{"formula": "aqueous-phase [VF3(H2O)3]", "case": "octahedral, triplet", "xc": "ωB97M-V/SMD//B3LYP-D4 with no outer waters", "lowest V–F Wiberg bond index": 0.54, "highest vanadium–fluorine Wiberg bond order": 0.60, "min. V–O(aqua) Wiberg bond order (WBO)": 0.23, "highest Wiberg bond index (WBI) between V and a coordinated water molecule": 0.28}
{"formula": "[VOF2(HF)2(H2O)]⁺ cation in water", "case": "distorted octahedral, singlet", "xc": "ωB97M-V/SMD//B3LYP-D4 with no outer waters", "lowest V–F Wiberg bond index": 0.83, "highest vanadium–fluorine Wiberg bond order": 0.88, "lowest Wiberg bond order from V to HF": 0.09, "highest Wiberg bond order from V to HF": 0.17, "Wiberg bond order between V and the oxo ligand": 2.27, "WBI for the V–O_water bond": 0.46}
{"formula": "[VF3(H2O)3]⁺ cation in water", "case": "octahedral, doublet", "xc": "ωB97M-V/SMD//B3LYP-D4 with no outer waters", "lowest V–F Wiberg bond index": 0.78, "highest vanadium–fluorine Wiberg bond order": 0.84, "min. V–O(aqua) Wiberg bond order (WBO)": 0.30, "highest Wiberg bond index (WBI) between V and a coordinated water molecule": 0.41}
{"formula": "aqueous [VF5(OH)]⁻", "case": "octahedral, singlet", "xc": "ωB97M-V/SMD//B3LYP-D4 with no outer waters", "lowest V–F Wiberg bond index": 0.66, "highest vanadium–fluorine Wiberg bond order": 0.76, "WBI(V–OH)": 1.11}